Computed values

Calculations on a Hf vacancy (VHf) in ordered Hf0.5Zr0.5O2 in No. 7 (M_tot = 0 μ_B at q = -2, M_tot = 1 μ_B at q = -3, metastable state at q = -3) with DD-r2SCAN (remark: a lower electronic state was found; one charge is never the lowest (negative U); from an extrapolated curve; such values missed their lab check) yield a Franck–Condon relaxation energy in charge state -3 after a vertical transition from charge state -2 of 4.72 eV.
Calculations on Sn on Ga's site next to a vacancy of As in zinc-blende GaAs in F-43m (charge +1, spin 1/2, about Cs symmetry, nucleus: Ga with 3 As at 2.48 to 2.50 Å, with the most spin) with r2SCAN on HSE06 geometries (remark: this charge is never the stable one) yield a Voronoi spin population of the atom of 0.371 electrons.
With r2SCAN+rVV10, we obtain for polar o-phase Hf0.5Zr0.5O2 (Pca21, No. 29) with Se at an anion-site fraction of 1.56% (unstressed, one Hf16Zr16O63Se SQS, uniform polarization inversion, SA-type oxygen displacement across the cation planes, Pbcm structure on the path) (remark: this method missed its lab check; real films switch at far lower fields) an E_c,int from the path's maximum slope, forward direction of 13.3 MV/cm and an intrinsic coercive field from max. dE/dP along the path, backward switching of 13.9 MV/cm.
With optB86b-vdW on r2SCAN geometries, we obtain for the Pd interstitial (Pd_i) in MoN (molybdenum mononitride) in No. 62 (remark: not checked against measurements; the perfect host can distort, which makes this less sure; it pushes an atom of N off its site) a heat of solution of Pd from bulk palladium of 7.59 eV.
Calculations on Co_1 on Mo(211) with transition-state theory on PBEsol with r2SCAN+rVV10's prefactor (remark: the same calculation in r2SCAN+rVV10 missed its lab check on barriers; functionals disagree on its spin) yield a single-path hopping rate in the second most favorable direction at 25 °C of 3.2e-16 s⁻¹, a single-path hopping rate in the second most favorable direction at 100 °C of 1.4e-10 s⁻¹, a single-path hopping rate in the second most favorable direction at 250 °C of 0.00036 s⁻¹ and a single-path hopping rate in the second most favorable direction at 400 °C of 1.3 s⁻¹.
With LAK on r2SCAN geometries, we obtain for an O atom (neighbours Zn at 1.89 Å (which has 3 O), Zn at 2.07 Å (4 O), In at 2.17 Å (6 O), In at 2.26 Å (5 O); 2.56 Å from the defect) at an O vacancy (charge +2; the missing O was bonded to 1 In and 3 Zn; nearest metals Zn at 2.2 Å, Zn at 2.2 Å, In at 2.6 Å, Zn at 2.6 Å and Zn at 3.5 Å) in a-InZnO (In:Zn = 1:3) (remark: such values missed their lab check; a learned potential made the glass) a ¹⁷O quadrupole coupling C_Q (eQV_zz/h) of -3.07 MHz and an asymmetry parameter of the nuclear quadrupole interaction of 0.53.
With HSE06, we obtain for C interstitial near the Si4O5N2–Si(001) interface (0.7 Å into the Si from interface 2, bonded to 1 H + 3 Si at charge +2, bonded to 3 Si at charge -2) (remark: one site in one model; one charge is only metastable; includes a wider rearrangement of the stack; its rebonding leaves an atom further out short of a bond; not converged with the cell's size; this method missed its lab check) an E − E_v of Si for the vertical -2 → -1 transition of 0.86 eV, an E(q = -1, geometry of q = -2) − E(q = -1, relaxed geometry) of 0.63 eV and a ΔQ (-1/-2) of 3.7 amu^½ Å.
Calculations on Al(C2H5)3 on Al3Ti(110) with Al termination and an Cl precoverage of 10.0 per nm² (lateral cell area: 1.4 nm²) with RPBE//rev-vdW-DF2 (remark: the same calculation in rev-vdW-DF2 missed its lab check on clean surfaces; the surface itself rearranges; the layer has a lower arrangement that the search missed; may include a further rebuilding of the surface) yield an adsorption energy ΔE_ads (exothermic negative) of 0.48 eV.
With HSE06 on r2SCAN geometries, we obtain for substitutional Y on the Ga site at a pure-screw threading dislocation (b = c) in GaN (gallium mononitride) in No. 186 (screw dislocation, b = [0001], line parallel to b, lowest-energy core configuration found, 1 defect per 10.4 Å of dislocation length) (remark: not checked against measurements) a lowest-formation-energy charge state in the dislocation core, E_F at midgap of 0.00 e, a most stable charge state in the bulk with the Fermi level at mid-gap of 0.00 e, a charge transition level ε(+1/0) at the dislocation core, relative to the bulk VBM of 1.42 eV and a charge transition level ε(0/-2) at the dislocation core, relative to the bulk VBM of 2.93 eV.
Calculations on the reaction SiCl4* → SiCl3* + Cl* on Si-terminated PtSi(011) (axes b < a < c) precovered with 5.1 Cl per nm² (lateral cell area: 1.58 nm²) with harmonic transition-state theory on rev-vdW-DF2 (remark: this method missed its lab check on clean surfaces' barriers; the barrier may be too high, as the path starts above the reactants' lowest state; the layer rearranges into a higher form than its reference, and a lower one may exist) yield a log10(k_f/s⁻¹) at 200 °C of -8.2, a log10(k_f/s⁻¹) at 300 °C of -4.7, a log10(k_f/s⁻¹) at 400 °C of -2.2 and a log10(s_r) at 300 °C, with s_r the reactive sticking coefficient without blocking by the layer of -18.5.
With HSE06, we obtain for the complex formed by a B vacancy and a S-on-N substitution (VB–SN) in c-boron nitride (charge +1, spin 1/2, about Cs symmetry, nucleus: S with 3 B at 1.88 to 1.89 Å, part of the defect, 2.37 Å from the atom with the most spin) (remark: may be spin-contaminated; the isotropic part lacks core polarization) a ³³S A-tensor eigenvalue with the smallest absolute value of 43.5 MHz, a ³³S A-tensor eigenvalue with the middle absolute value of 58.4 MHz and a sulfur-33 hyperfine interaction principal value of greatest magnitude of 81.8 MHz.
Calculations on an ordered monolayer of the thiol C11H25NS (R-SH → RS* + ½ H2, R = 11-aminoundecyl) on Ir(111) (clean surface) (Γ = 5.24 molecules nm⁻², 1/cell) with rev-vdW-DF2 (remark: this kind of calculation missed its lab check) yield a monolayer height, measured from the uncoated surface's highest atom to the molecules' highest atom with H omitted of 17.1 Å.
Calculations on HfO2:Er (Pca2₁, 6.25% cation-site substitution, 1.56% of O sites vacant for charge balance) ((001) film, +2% biaxial strain, Hf30Er2O63 SQS cell, homogeneous polarization switching via Pbcm with O crossing the cation planes) with r2SCAN+rVV10 yield a mean anion displacement relative to the cations of 0.729 Å and an average dynamical charge per anion along the switching path of -2.09 e.
Calculations on the complex formed by a Li-on-Zn substitution and an Al-on-Zn substitution (LiZn–AlZn) in wurtzite zinc monoxide (charge 0, Cs symmetry, local vibrational mode: the 2nd highest of 10) with RPBE at r2SCAN's lattice (remark: its lab check passed, but had no case like this) yield a mode frequency (harmonic) of 687 cm⁻¹.
With HSE06, we obtain for a Rh-on-As substitution (RhAs) in α-diarsenic triselenide (occupying 4e with 3 Se neighbours at an average 2.42 Å) (remark: a charge may not be stable; a further charge may be stable) a most positive thermodynamically stable charge state of 2 e and a lowest stable charge state of -4 e.
Calculations on the reactant complex (RC) of the protolysis Sn(CH3O)2(CH3)2(g) + CH3OH(g) → Sn(CH3O)3(CH3)(g) + CH4(g) (spin singlet) with ωB97X-D3(BJ) yield a S − S(separated reactants) at 298 K and 1 bar of -160.1 J/(mol K) and a Hirshfeld charge of the first reactant fragment of -0.03 e.
With a collision-limit estimate on ωB97M(2)//PBE0-D3(BJ), we obtain for the gas-phase reaction LaCp2(SMe) → LaCp2 + SMe (remark: not checked against measurements) a log10 of the upper limit to the high-pressure-limit rate constant (s⁻¹) at 200 °C of -21.3, a log10 of the upper limit to the high-pressure-limit rate constant (s⁻¹) at 300 °C of -14.3 and a log10 of the upper limit to the high-pressure-limit rate constant (s⁻¹) at 400 °C of -9.3.
Calculations on [VO2(C3H4O4)(H2O)3]⁺(aq) + C3H4O4(aq) ⇌ [VO(C3H3O4)(C3H4O4)(OH)]⁺(aq) + 3 H2O (ligand, in any protonation state: malonate) with r2SCAN-D4/SMD//B3LYP-D4 with no outer waters (remark: not checked against measurements, and ωB97M-V/SMD's mean absolute error on binding constants is 9.3 log units) yield a log10(K_eq) at T = 25 °C of 0.6.
Calculations on P_1 on Rh(100) with transition-state theory on r2SCAN+rVV10 (remark: this method missed its lab check on barriers; the program warned about an electronic state) yield a rate constant k_hop(25 °C) per path, easiest direction of 5.8e-12 s⁻¹, a rate constant k_hop(100 °C) per path, easiest direction of 3.9e-07 s⁻¹, a rate constant k_hop(250 °C) per path, easiest direction of 0.12 s⁻¹ and a rate constant k_hop(400 °C) per path, easiest direction of 140 s⁻¹.
With DD-PBE0 on HSE06 geometries, we obtain for Sr on La's site next to Y on La's site in hexagonal La2O3 in P-3m1 (charge 0, spin 1/2, about C1 symmetry, nucleus: O with 1 Y at 2.42 Å, 1 O at 2.49 Å, 3 La at 2.66 to 2.93 Å and 1 Sr at 2.72 Å, with the most spin) (remark: a lower, rearranged state exists) an isotropic ¹⁷O HFCC of -45.4 MHz, an anisotropic ¹⁷O hyperfine coupling constant b (A∥ = a + 2b) of -88.4 MHz, an eQV_zz/h at the ¹⁷O nucleus of -10.6 MHz and a Voronoi spin population of the atom of 0.593 electrons.
With rev-vdW-DF2, we obtain for Al_2 supported on β-Si3N4 (10-10) with 4.5 NH2 per nm² and 4.5 NH per nm² (lowest-energy structure found, unreacted with the surface) (remark: the same calculation in r2SCAN+rVV10 missed its lab check) a formation energy per atom relative to the bulk metal of 1.72 eV and a per-atom atomization energy of the supported cluster, to free atoms and the bare surface of 1.63 eV.
With r2SCAN on HSE06 geometries, we obtain for the complex formed by a Si-on-Al substitution and a Ca-on-Al substitution (SiAl–CaAl) in sapphire (aluminum(III) oxide) (charge +1, spin 1/2, about C1 symmetry, nucleus: Al with 6 O at 1.80 to 2.01 Å, 2.0 Å from the atom with the most spin) (remark: the isotropic part lacks core polarization) an isotropic component of the aluminum-27 hyperfine interaction of -12.8 MHz and a b(²⁷Al) = (A_∥ − A_iso)/2 of 0.59 MHz.
Calculations on one impact of a neutral 25 eV Xe atom on initially bare Si(100), with buckled dimers (p(2×2)), after adding 13.5 F per nm² (incident along the normal, aimed at a point 0.1 Å from the highest Si atom, on a line that passes 1.30 Å from F 0.8 Å above the top and 1.50 Å from F 0.6 Å above the top, slab at 0 K, depths below the host's highest atom, negative above it) with r2SCAN molecular dynamics (remark: one trajectory, not a mean) yield an E_kin of the projectile at 1.3 fs of 25.03 eV, an E_kin of the projectile at 11.6 fs of 24.90 eV, an E_kin of the projectile at 22.4 fs of 23.73 eV, an E_kin of the projectile at 33.8 fs of 18.69 eV, an E_kin of the projectile at 44.3 fs of 10.09 eV and an E_kin of the projectile at 49.6 fs of 6.44 eV.
With PBEsol ΔSCF on r2SCAN+rVV10 geometries, we obtain for an N atom (in C6H18HfN3; bonded to 2 C and Hf; one of 3 alike) of the adsorbed product of the step C-H* + Hf(NMe2)4 → C-Hf(NMe2)3* + HNMe2 on diamond(111), with one H on each top C atom (coverage 1.14 per nm²) (remark: not checked against measurements; the product may have lower forms) a core-level shift (CLS) of N 1s referenced to the N atom with 2 C and one Hf as nearest neighbors in an isolated Hf(NMe2)4 molecule of -0.44 eV.